{"formula": "In-Ga-Zn oxide (amorphous, 1:3:2 metal atomic ratio)", "case": "O atom (neighbours Ga at 1.88 Å (which has 5 O), Ga at 2.01 Å (5 O), Ga at 2.03 Å (5 O), Zn at 2.18 Å (5 O)), pristine, quenched model 7, 1 eV broadening, energies calibrated against the measured ZnO peak", "xc": "r2SCAN with a full core hole", "remark": "not checked against measurements; a learned potential made the glass", "σ_peak (O K-edge absorption, 1st of 2 peaks) [Mb]": 1.49, "peak absorption cross section at the oxygen K edge (2nd peak out of 2) [Mb]": 0.84}
{"formula": "single interstitial Ni atom in a-Si2N2O", "case": "total cell charge 0, mean over cells of the lowest-energy site", "xc": "DD-PBE0 on r2SCAN geometries", "remark": "not checked against measurements; a learned potential made the glass", "solution energy relative to an isolated Ni atom [eV]": -2.08}
{"formula": "one Se atom on defective freestanding ML 1H-WS2 (single S vacancy in the top plane)", "xc": "HSE06-D3(BJ) on r2SCAN+rVV10 geometries", "remark": "barely checked against measurements", "energy of the deepest site relative to adsorption on the pristine sheet [eV]": -4.42}
{"formula": "second transition state in the aqueous cleavage of the Si-O bond of Si(C6H5)(OH)2-OSiH3 (a cluster model of a low-k film or a silane's monolayer) by acid hydrolysis with H3O⁺", "case": "3 further explicit waters, etchant at 1 mol/L, associative path; at this point: Si-O breaks and H transfer", "xc": "ωB97M-V/SMD//B3LYP-D4", "Si-O Wiberg bond order (bond to the leaving group)": 0.28, "intrinsic atomic orbital (IAO) charge on the Si center [e]": 1.79, "partial charge on the leaving oxygen from intrinsic atomic orbital analysis [e]": -0.85}
{"formula": "B(CH3)3 + N2H4 → B(CH3)2(NHNH2) + CH4 (gas-phase protonolysis)", "xc": "PBE0-D3(BJ)//ωB97X-D3(BJ)", "remark": "the same calculation in ωB97M-V missed its lab check on activation energies", "singlet TS enthalpy relative to isolated reactants (T = 298 K) [kJ mol⁻¹]": 68.2}
{"formula": "beta-CSi", "case": "Rh substitutional on Si, 3C polytype, charge -1, spin 1, about Cs symmetry, nucleus: C with 4 Si at 1.88 to 1.90 Å, 4.76 Å from the atom with the most spin, mean of 4 alike, the lower in isotropic coupling's size of 2 such", "xc": "HSE06", "remark": "the ground state is unsure", "A(¹³C) principal value (smallest in magnitude) [MHz]": 5.56, "middle principal component of the carbon-13 HFC tensor (ordered by magnitude) [MHz]": 5.56, "largest-magnitude principal value of the ¹³C hyperfine tensor [MHz]": 6.67, "core polarisation term of the ¹³C isotropic HFCC [MHz]": -0.12}
{"formula": "fluorinated (111) facet of bixbyite-structured Y2O3 carrying 3.1 bridging fluorine atoms per square nanometer, after taking up 3.1 HF per square nanometer", "case": "removal of one surface atom as H2O(g), in-plane supercell area: 1.94 nm2", "xc": "r2SCAN+rVV10", "remark": "not checked against measurements; a rebuilt layer, which a real surface needn't reach; an upper bound", "lowest removal energy found among the sites, with any ligands supplied by the surface [eV]": 1.84}
{"formula": "pristine (111) facet of Al", "case": "ordered monolayer of the carboxylic acid C8H8O2 (R-COOH → RCOO* + ½ H2, R = benzyl), 4.15 molecules per square nanometre, with 2 in the computational cell", "xc": "BEEF-vdW on rev-vdW-DF2 geometries", "remark": "not checked against measurements", "work function of the unfunctionalized surface [eV]": 4.28}